Computed values

PdSn<sub>4</sub> (space group No. 68), -1.5% uniaxial strain along [001] by SevenNet-l3i5 (machine-learned potential) -> strain-induced change in total energy 0.603 meV atom⁻¹, σ<sub>uniaxial</sub> (tensile > 0) -0.521 GPa
NbWS<sub>2</sub>Te<sub>2</sub> (space group No. 156), +0.8% uniaxial strain along [1-100] by PBE+D3(BJ) -> atomic volume 21.4 A^3/atom
Pt<sub>2</sub>PdNiSi<sub>4</sub> (space group No. 6), -0.75% biaxial strain in the (001) plane by DFT-r2SCAN -> N(E) within ~0.2 eV of E<sub>F</sub> 0.250 states/eV per atom
WCo<sub>3</sub>Si<sub>8</sub> (space group No. 65) by GFN1-xTB (tight binding) (remark: doubtful: it relaxed to a cell whose proportions differ from the given one's by over 8%; without LO-TO splitting) -> top zone-centre optical mode 404 cm^-1
In<sub>4</sub>N<sub>3</sub>Sb (space group No. 156) by LAK (remark: doubtful: it includes the strain energy of another functional's geometry) -> formation energy from the elements -0.04 eV/atom
Pt2Co2SiPd3 (space group Pm) by DFT-PBEsol -> atomic volume 13.5 A^3/atom
Ag<sub>2</sub>TiWS<sub>6</sub> (space group No. 146), on the lattice of Ag2HfWS6 by DFT-PBE -> mean nearest-neighbour (NN) spacing 2.332 angstrom, average distance from the Ti site to its 6 nearest neighbors 2.541 angstrom
PdNi (space group No. 166), +1% biaxial strain in the (0001) plane by MACE-MPA-0 (machine-learned potential) -> atomic volume 13.6 A^3/atom